DFT results

Compound  Space group  Case  Functional  Result
H$_2$HfTe  R3m, No. 160  -  GGA-PBEsol  heat of formation -0.61 eV per atom
Ti$_2$N (dititanium nitride)  P$\bar{3}$m1, No. 164  +1.2% shear, axes [11$\bar{2}$0] and [1$\bar{1}$00]  HSE  electronic density of states near the Fermi level (within about 0.2 eV) 0.680 states/eV per atom; average Fermi velocity 3.121 10⁵ m/s; E$_{strain}$ 1.016 meV atom⁻¹; τ 2.151 GPa
NbRu$_6$Si$_4$W  I4/mmm, No. 139  under 2 GPa  HISS  electronic density of states near the Fermi level (within about 0.4 eV) 0.319 states/eV per atom
In$_2$Nb$_5$V  I4/mmm, No. 139  -  GGA-PBEsol  incompressibility 154 GPa
TaIrCu  Cmcm  -  GGA-PBEsol  electronic density of states near the Fermi level (within about 0.2 eV) 0.388 states/eV per atom; Voigt–Reuss–Hill shear modulus 95.75 GPa; modulus of elasticity (Hill average) 254.6 GPa; Poisson's ratio (Hill) 0.329; speed of sound (longitudinal, polycrystalline) 4.820 km s⁻¹; transverse elastic wave velocity in the polycrystal 2.432 km s⁻¹
BaGa$_2$S$_2$Se$_2$  Cccm, No. 66  -  r²SCAN  heat of formation -1.35 eV per atom
In$_2$OTi$_6$  Fm$\bar{3}$m, No. 225  -  HSE  computed band gap 0.39 eV
Cd$_7$SeTe$_6$  R3m, No. 160  -  GGA-PBEsol  harmonic average of the effective mass of holes over crystal directions 0.135 m_e; Voigt–Reuss–Hill shear modulus 14.24 GPa; modulus of elasticity (Hill average) 38.41 GPa; elastic stiffness coefficient c$_{11}$ 65.25 GPa; elastic stiffness coefficient c$_{12}$ 32.65 GPa
CoSnO2  P63/mmc  -  MVS  electronic density of states near the Fermi level (within about 0.2 eV) 0.261 states/eV per atom
Au$_2$GaMn  Fm$\bar{3}$m, No. 225  [110] axis strained by +2.4%, remaining dimensions unchanged  SCAN+rVV10  electronic density of states near the Fermi level (within about 0.2 eV) 0.360 states/eV per atom; average Fermi velocity 9.533 10⁵ m/s; spin polarization near the Fermi level -19.28 %; largest single-site spin moment (m$_{max}$) 4.152 Bohr magnetons
CeFeGe$_3$  I4mm, No. 107  -  PET-OMat-S (machine-learned potential)  lowest Γ-point phonon frequency excluding acoustic modes (imaginary reported as negative) 98.93 cm⁻¹
Ca3La2  C2/m  -  r²SCAN  computed band gap 0.00 eV